Formula & Space group & Case & Theory & Remark & Formation enthalpy [eV per atom] & observed \\
\hline
CdHg$_2$Zn$_2$S$_5$ & R3m & - & BLYP & doubtful: it includes the strain energy of another functional's geometry & -0.41 & - \\
HfBr4 & P2/c & - & MACE-MPA-0+D3(BJ) (machine-learned potential) & - & -1.74 & HfBr4 (Pa-3): formation enthalpy -767.3 kJ/mol (298.15 K) \\
AlGaTe$_2$ & Cm & - & PET-MAD-S 1.6+D3(BJ) (machine-learned potential) & - & -0.45 & - \\
Rh$_4$S$_3$OCl$_4$ & P3m1 & - & BEEF-vdW & doubtful: it relaxed to a cell whose proportions differ from the given one's by over 8% & -0.60 & - \\
SnPtS2SeTe & P1 & - & rVV10 & - & -0.35 & - \\
TiVCo$_2$Sb$_2$ & P$\bar{4}$m2 & - & BLYP & - & -0.36 & - \\
KIBr & C2/m & - & PBEsol & - & -1.27 & - \\
BiSb$_3$Se$_4$Te$_2$ & Pm & - & r2SCAN+rVV10 & - & -0.23 & - \\
V2NAs & P63/mmc & - & r2SCAN & - & -0.84 & - \\
In3B4P6As & R3m & - & PBEsol & - & 0.11 & - \\
Mo$_3$WO$_{12}$ & P4 & - & r2SCAN+rVV10 & - & -2.13 & - \\
Ti8Mo2NiPd & I4/mmm & - & r2SCAN & - & -0.18 & - \\
Cs$_2$Na$_2$SIBr & I4mm & - & PBEsol & - & -1.41 & - \\
Zn$_7$Se$_4$S$_2$Te & Cm & - & PBEsol+D3(BJ) & doubtful: it includes the strain energy of another functional's geometry & -0.54 & - \\
RuPdSi$_2$ & P4/mmm & - & RPA@r2SCAN & - & -0.33 & - \\
Hf$_4$Nb$_4$InSn & Cmmm & - & PBEsol & - & -0.17 & - \\
ScAgCuCd & F$\bar{4}$3m & - & r2SCAN+rVV10 & - & -0.21 & - \\
Mg$_2$ZnCdSe$_4$ & I$\bar{4}$ & - & SCAN+rVV10 & - & -1.06 & - \\
Cu2ZnGeTe2S2 & Fmm2 & - & LDA & doubtful: it includes the strain energy of another functional's geometry & -0.29 & - \\
Fr2ZnTe2 & Ibam & - & PET-MAD-S 1.6 (machine-learned potential) & - & -0.99 & - \\
infinite-layer CaFeO$_2$ & P4/mmm & - & RPA@r2SCAN & - & -2.24 & - \\
LaRh$_2$P$_2$ & I4/mmm & - & SCAN & - & -1.17 & - \\
LaYO$_2$H$_2$ & P$\bar{4}$m2 & 1/1 superlattice & LDA & - & -2.47 & - \\
CdHgZn$_2$Se$_4$ & Amm2 & - & PBEsol & - & -0.51 & - \\
TlCu$_3$Se$_2$ & C2/m & - & r2SCAN & - & -0.24 & - \\
LiNiH$_3$ & Pm$\bar{3}$m & - & r2SCAN & - & -0.28 & - \\
NbWGe$_2$Si$_2$ & P4mm & - & r2SCAN & - & -0.21 & - \\
Ga$_3$AlP$_2$As$_2$ & R3m & - & r2SCAN & - & -0.53 & - \\
SnGe$_9$Si$_2$ & P3m1 & - & PBEsol & - & 0.05 & - \\
Cd$_2$Ge & Fm$\bar{3}$m & - & PBEsol & - & 0.10 & - \\
In$_5$Al$_3$As$_8$ & R3m & - & PET-MAD-S 1.6 (machine-learned potential) & - & -0.44 & - \\
InAl5As6 & C222 & - & r2SCAN & - & -0.59 & - \\